Calculated properties

1. the reaction N2H4* + Cl* → NH2NH* + HCl* on Mo(110) precovered with 5.3 Cl per nm², 1.12 nm² cell: harmonic transition-state theory on optB88-vdW//rev-vdW-DF2 (remark: the same calculation in rev-vdW-DF2 missed its lab check on clean surfaces' barriers; an adsorbed state may be short-lived; the layer rearranges into a higher form than its reference, and a lower one may exist) log10 of the backward rate constant in site⁻¹ s⁻¹ at 300 °C and unit coverages 9.7